At the DFT-HSE06 level, CsSmMo2O8 (cesium samarium molybdenum oxide) in No. 164 (remark: 4f levels left out) shows a theoretical Eg^dir of 5.59 eV.

At the r2SCAN+rVV10 level, PaI4F in No. 87 shows a VB1–VB2 splitting of 0.22 eV.

At the r2SCAN+rVV10 level, Ba3Pt2 intermetallic in No. 166 shows an interband imaginary permittivity ε″ at 3 eV of 6.4 and an interband imaginary permittivity ε″ at 5 eV of 4.5.

At the r2SCAN+rVV10 level, yttrium oxybromide (YOBr) in No. 129 shows a CBM effective mass of 0.66 m_e.